Crystal & Space group & System & Functional & Result \\
\hline
SrRu3O9 & P21/m & at 600 K & r²SCAN & phononic part of the thermal conductivity for heat flow along the crystallographic a axis 2.8 W/(m·K); lattice thermal conductivity along the b axis 5.0 W/(m·K); lattice thermal conductivity along the c axis 2.8 W/(m·K) \\
rhombohedral Pd$_{3}$S$_{2}$ & R32, #155 & - & r²SCAN & percent change in lattice parameter a per 1% change in volume 0.32; % change in c per 1% change in cell volume 0.37 \\
tetragonal YbCr$_{4}$Al$_{8}$ & I4/mmm, #139 & - & r²SCAN & heat of formation -0.28 eV atom⁻¹ \\
monoclinic Zr$_{3}$O$_{3}$N$_{2}$ & Cm, #8 & - & r²SCAN & Raman shift of the strongest line 641 cm⁻¹; area percentage of the strongest Raman peak 14; Raman scattering efficiency S of the strongest mode 290 ×10⁻⁹ per cm per sr; total Raman scattering efficiency 2000 ×10⁻⁹ per cm per sr; average ion-clamped dielectric constant 5.42 \\
Cs2Pt3O8 & C2/m & - & r²SCAN & Cs phonon band center 68 cm⁻¹; Pt phonon band center 192 cm⁻¹; O phonon band center 457 cm⁻¹ \\
B-diniobium pentoxide & C2/c, #15 & - & r²SCAN & frequency of the highest phonon mode 973 cm⁻¹; highest long-wavelength LO phonon frequency ω$_{LO}$ 973 cm⁻¹; phonon band center 384 cm⁻¹; Debye temperature from the first moment of the phonon density of states 737 K; maximum phonon gap width Δω$_{max}$ 0 cm⁻¹; zero-point energy (ZPE) 71.4 meV per atom \\
Ag3(SeO4)F & P-43m & - & r²SCAN & effective e$_{33}$ along the optimum direction 0.76 C m⁻²; piezoelectric coefficient d$_{33}$ maximized over crystal orientation 48.5 pC/N; largest shear piezoelectric strain coefficient 84.0 pC/N; hydrostatic charge coefficient d$_{h}$ (absolute value) 0.0 pC/N; max. longitudinal piezo voltage constant g 355 mV m/N; max. coupling kt² 7.9 % \\
orthorhombic La$_{3}$GaO$_{6}$ & Cmc2$_{1}$, #36 & electrons & r2SCAN + SOC & thermopower at 900 K for a doping level of 1e+18 cm⁻³ -603 μV K⁻¹; thermopower at 900 K for a doping level of 1e+19 cm⁻³ -406 μV K⁻¹; thermopower at 900 K for a doping level of 1e+20 cm⁻³ -218 μV K⁻¹; thermopower at 900 K for a doping level of 1e+21 cm⁻³ -75 μV K⁻¹ \\
hexagonal Ba$_{2}$Mg$_{2}$CuP$_{3}$ & P6$_{3}$/mmc, #194 & temp. 600 K & r²SCAN & 3rd-order/2nd-order force ratio in percent for thermal displacements with classical statistics 27; percentage share of four-phonon interactions in the scattering of heat-conducting phonons 14; percentage of lattice thermal conductivity from wave-like tunnelling 10 \\
In2TeS2 & I41md & at 300 K & r2SCAN+rVV10 & 3rd-order/2nd-order force ratio in percent for thermal displacements with classical statistics 20; percentage share of four-phonon interactions in the scattering of heat-conducting phonons 21; percentage of lattice thermal conductivity from wave-like tunnelling 5 \\
BeZnSn2As4 & I-42m & - & r²SCAN & ε$_{∞}$ 12.7; ionic permittivity 1.92; optical refractive index 3.56; birefringence 0.033; electronic zero-frequency reflectivity R(0) 0.315; α$_{el}$ 36.1 Å³ per formula unit \\
fergusonite lanthanum orthoniobate & - & temp. 600 K & r²SCAN & phonon thermal conductivity 1.7 W/(m·K); phonon thermal conductivity of the isotopically pure crystal 1.7 W/(m·K); phonon thermal conductivity κ$_{ph}$ in grains of size 100 nm 1.6 W/(m·K); phonon thermal diffusivity D$_{ph}$ 0.63 mm²/s; ρc_v 2.75 MJ/(m³ K); heat-capacity-weighted anharmonic phonon linewidth as a percentage of frequency 7.5 \\
MnH₂CPO₆ & C2/m, no. 12 & - & r2SCAN+U & average self-force constant of Mn 133 N/m; average self-force constant of H 219 N/m; average self-force constant of C 893 N/m; average self-force constant of P 1047 N/m; average self-force constant of O 424 N/m \\
monoclinic KPrSiSe$_{4}$ & P2$_{1}$, #4 & - & r2SCAN+rVV10 & root mean square displacement (RMSD) of Si along the crystallographic a axis at 298 K 0.104 Å; √⟨u_b²⟩ of Si at 298 K 0.109 Å; rms displacement of Si along c at 298 K 0.115 Å; root mean square displacement (RMSD) of Se along the crystallographic a axis at 298 K 0.120 Å; √⟨u_b²⟩ of Se at 298 K 0.133 Å; rms displacement of Se along c at 298 K 0.121 Å \\
rhombohedral BiCrF$_{6}$ & R-3, #148 & - & r2SCAN+U and HSE06 & ε$_{∞}$ 2.66; ionic permittivity 6.58; optical refractive index 1.63; birefringence 0.035; electronic zero-frequency reflectivity R(0) 0.058; α$_{el}$ 9.98 Å³ per formula unit \\
triclinic Gd$_{3}$AlCrS$_{7}$ & P1, #1 & - & r²SCAN & average self-force constant of Gd 114 N/m; average self-force constant of Al 218 N/m; average self-force constant of Cr 113 N/m; average self-force constant of S 121 N/m \\